With DFT-PBEsol, we obtain for ordered Ta0.75Nb0.25C [Cmmm] (-1% uniaxial strain parallel to [010]) a N(E) within ~0.2 eV of E_F of 0.336 states/eV per atom.
With DFT-PBE, we obtain for δ-FeSe ((0001) in-plane biaxial strain of -0.75%) a N(E) within ~0.2 eV of E_F of 1.122 states/eV per atom, an average v_F of 2.920 10⁵ m/s, a spin polarization P close to the Fermi level of -43.50 %, a maximum site-projected spin moment of 2.244 μB, a total energy per atom referenced to zero strain of 0.954 meV/atom and an avg. in-plane stress (+ = tension) of -1.209 GPa.
Calculations on ordered W0.25Mo0.75N [P2/m] ((010) in-plane biaxial strain of +2.4%) with DFT (LDA) yield a N(E) within ~0.2 eV of E_F of 0.510 states/eV per atom.
With DFT-PBEsol, we obtain for Ti [Fm-3m] a N(E) within ~0.2 eV of E_F of 1.724 states/eV per atom and an average v_F of 3.390 10⁵ m/s.